Computed values

r2SCAN run on an O vacancy with added 2 F near the interface of amorphous Al2O3 on β-Ga2O3(-201), 0.7 Å into the amorphous Al2O3 from interface 2 (remark: one site in one model; a lower structure may be missing; includes a wider rearrangement of the stack; not checked against measurements) finished: binding energy (positive if bound) relative to 2 free F atoms (Fermi level at the VBM of β-Ga2O3) = 6.22 eV, binding energy (positive if bound) relative to 2 free F atoms (Fermi level at mid-gap of β-Ga2O3) = 9.03 eV
HISS run on V_O–2F complex near the a-Al2O3/monolayer MoS2 interface, 1.5 Å into the amorphous Al2O3 from interface 1 (remark: one site in one model; includes a wider rearrangement of the stack; a lower structure may be missing; not checked against measurements) finished: binding energy (positive if bound) relative to 2 free F atoms (Fermi level at the VBM of monolayer MoS2) = 6.35 eV, binding energy (positive if bound) relative to 2 free F atoms (Fermi level at mid-gap of monolayer MoS2) = 8.49 eV, binding energy (positive if bound) relative to 2 free F atoms (Fermi level at the CBM of monolayer MoS2) = 10.64 eV
HSE06 run on O vacancy with added 2 F near the interface of SiO2 on Si0.75Ge0.25(001) strained to Si, 5.6 Å into the amorphous SiO2 from interface 1 (remark: one site in one model; its depth differs with its charge; not checked against measurements) finished: binding energy of 2 F relative to free atoms (positive = bound), in charge state 0 before and after = 11.06 eV, binding energy relative to 2 free F atoms (positive if bound), Fermi level at the VBM of Si0.75Ge0.25 = 11.06 eV, E_bind (positive = bound) referenced to 2 F atoms in vacuum, EF = (E_VBM + E_CBM)/2 of Si0.75Ge0.25 = 11.06 eV, Eb relative to 2 isolated F atoms (Eb > 0 if bound), EF at the conduction band minimum of Si0.75Ge0.25 = 11.06 eV
HSE06 run on an N vacancy with added 2 F near the interface of Al2O3 on Al0.25Ga0.75N(0001), 1.5 Å into the Al0.25Ga0.75N from interface 1, the Ga face, (0001), of Al0.25Ga0.75N against Al2O3 (remark: one site in one model; includes a wider rearrangement of the stack; not checked against measurements) finished: binding energy of 2 F relative to free atoms (positive = bound), in charge state 0 before and after = 9.03 eV
r2SCAN run on complex of one oxygen vacancy and 2 fluorine atoms near the interface of SiO2 on the polar surfaces of Al0.25Ga0.75N, 1.0 Å into the amorphous SiO2 from interface 1, the metal face, (0001), of Al0.25Ga0.75N against SiO2 (remark: one site in one model; includes a wider rearrangement of the stack; not checked against measurements) finished: binding energy relative to 2 free F atoms (positive if bound), Fermi level at the VBM of Al0.25Ga0.75N = 8.57 eV, E_bind (positive = bound) referenced to 2 F atoms in vacuum, EF = (E_VBM + E_CBM)/2 of Al0.25Ga0.75N = 11.47 eV
HISS run on complex of one oxygen vacancy and 2 fluorine atoms near the interface of orthorhombic-phase HfO2(100) on amorphous SiO2, 0.3 Å into the orthorhombic HfO2 from interface 1 (remark: one site in one model; not checked against measurements) finished: binding energy of 2 F relative to free atoms (positive = bound), in charge state +2 before and after = 5.90 eV, binding energy of 2 F relative to free atoms (positive = bound), in charge state 0 before and after = 10.76 eV, binding energy (positive if bound) relative to 2 free F atoms (Fermi level at the VBM of orthorhombic HfO2) = 5.90 eV, binding energy (positive if bound) relative to 2 free F atoms (Fermi level at mid-gap of orthorhombic HfO2) = 8.76 eV, binding energy (positive if bound) relative to 2 free F atoms (Fermi level at the CBM of orthorhombic HfO2) = 8.55 eV
r2SCAN run on V_N + 2F defect close to the SiO2/GaN(1-100) interface, 0.5 Å into the GaN from interface 1 (remark: one site in one model; the defect moves or rebonds away from this site; includes a wider rearrangement of the stack; not checked against measurements) finished: binding energy relative to 2 free F atoms (positive if bound), Fermi level at the VBM of GaN = 8.08 eV
HISS run on V_O + 2F defect close to the Al2O3/GaN(0001) interface, 1.1 Å into the amorphous Al2O3 from interface 2, the N face, (000-1), of GaN against Al2O3 (remark: one site in one model; a nearby site is lower; a lower state of another sort isn't counted; a lower structure may be missing; not checked against measurements) finished: binding energy relative to 2 free F atoms (positive if bound), Fermi level at the VBM of GaN = 7.30 eV
r2SCAN run on O vacancy with added 2 F near the interface of SiO2 on the polar faces of 4H-SiC, 2.6 Å into the amorphous SiO2 from interface 1, the Si face, (0001), of 4H-SiC against SiO2 (remark: one site in one model; not checked against measurements) finished: binding energy of 2 F relative to free atoms (positive = bound), in charge state 0 before and after = 10.65 eV, binding energy (positive if bound) relative to 2 free F atoms (Fermi level at the VBM of 4H-SiC) = 10.16 eV, binding energy (positive if bound) relative to 2 free F atoms (Fermi level at mid-gap of 4H-SiC) = 10.65 eV, binding energy (positive if bound) relative to 2 free F atoms (Fermi level at the CBM of 4H-SiC) = 10.65 eV